{"compound": "hexagonal Cu1 Mg3 Pt1 Rh1 Y3", "space_group": "#174", "method": "r2SCAN", "Y 4d partial density of states at the Fermi level per eV per Y atom": 1.28, "Rh 4d partial density of states at the Fermi level per eV per Rh atom": 0.37, "Pt 5d partial density of states at the Fermi level per eV per Pt atom": 0.15, "Cu 3d partial density of states at the Fermi level per eV per Cu atom": 0.097}
{"compound": "cubic Al1 Hf1 Ir1 Ni1", "space_group": "#216", "method": "r2SCAN", "Hf 5d partial density of states at the Fermi level per eV per Hf atom": 0.050, "Ni 3d partial density of states at the Fermi level per eV per Ni atom": 0.069, "Ir 5d partial density of states at the Fermi level per eV per Ir atom": 0.030, "Al 3p partial density of states at the Fermi level per eV per Al atom": 0.016}